First-principles data

crystal & space group & method & ΔH$_{f}$ [eV per atom] \\
\hline
tetragonal CaMnC (calcium manganese carbide) & P4$_{2}$/nnm, no. 134 & DFT (r2SCAN) & 0.05 \\